{"formula": "α-cristobalite SiO2(101) with 4.9 single silanols per nm²", "case": "band of the symmetric C-H stretch of CH3 bonded to C (6 modes per cell) at the reacting site after the step O-H* + Hf(NEt2)4 → O-Hf(NEt2)3* + HNEt2, 1.6 nm² cell", "xc": "PBEsol", "remark": "such values missed their lab check in r2SCAN+rVV10; the product may have lower forms", "intensity-weighted band center in the harmonic approximation [cm-1]": 2948}